(V_O + H) complex near the SiO2/Si0.75Ge0.25(001) interface with Si0.75Ge0.25 coherently strained to Si, 0.4 Å deep in a-SiO2, measured from interface 1 by HISS (remark: one site in one model; shallow levels aren't counted; its depth differs with its charge) => most stable defect charge state with the Fermi energy at the valence-band maximum of Si0.75Ge0.25 1 e, most stable defect charge when the Fermi energy is at the bottom of the Si0.75Ge0.25 conduction band 0.00 e